First-principles data

Formula  Case  Theory  Remark  Result
outward O diffusion at CoSi(100) (Co/Si termination)  the most weakly bound atom of an adsorbed layer of 5.1 O atoms/nm² (4 per cell), with the others left on the surface, from its most stable site up to 2.15 Å deep to that on the surface  BEEF-vdW on rescaled rev-vdW-DF2 geometries  not checked against measurements; the saddle leads to a state with another adatom moved  overall barrier (without zero-point energy) 0.15 eV
gas-phase reaction Ru(C2H5)Cp(CO)2 + Si(OH)(OSiH3)3 → Ru(C2H5)(OH)(CO)2 + Si(OSiH3)3(cyclo[CHCHCHCHCH])  second reactant: a molecular model of a lone silanol; surface modeled: silica  r2SCAN-D4//ωB97X-D3(BJ)  not checked against measurements; another of the model's groups binds in the highest saddle, which may lie too low  transition-state enthalpy at 298 K (relative to the separated reactants, singlet path, step 1 of 2) 137.3 kJ/mol